Computed values

* Fr2GeCl4 (I4/mmm): BLYP+SOC mean atomic volume 39.3 Å³ per atom
* ScZn2SbS5O (P1): GGA-PBEsol (remark: doubtful) static dielectric constant ε0 24.5
* CsYTlInI6 (R3): GGA-PBEsol mean atomic volume 47.1 Å³ per atom
* Ir6Cu3MgZn2 (Cmm2): vdW-DF-cx calculated band gap 0.00 eV
* ordered Ba0.25Sr0.75O (Pm-3m): rigid-ion Morse (force field) mean atomic volume 18.0 Å³ per atom
* Pd2AgSn2 (P-3m1): SOGGA formation enthalpy -0.43 eV atom⁻¹
* TaWGeSi3 (P4mm), ε_biax = +1.6% in the (100) plane, all other strains zero: r²SCAN calculated band gap 0.00 eV
* ordered LaMg0.5Cd0.5 (P4/mmm): HSE (remark: without LO-TO splitting) highest phonon wavenumber at q = 0 (without LO–TO splitting) 199 cm^-1